First-principles data

Crystal, System, Functional, Remark, Oxygen-17 quadrupolar coupling C_Q [MHz]
low-density a-InGaZnO4 model with ρ = 4.75 g·cm⁻³, "O atom (bonded to 2 Ga and 1 Zn; 2.72 Å from the defect) at interstitial H (charge -1; as H on metal; nearest metals Ga at 1.6 Å, Ga at 3.3 Å, Zn at 3.5 Å, Zn at 3.5 Å and Ga at 3.6 Å)", LAK on r2SCAN geometries, such values missed their lab check; a learned potential made the glass; usually not the lowest form at this charge; includes a lasting rearrangement of the glass, 5.25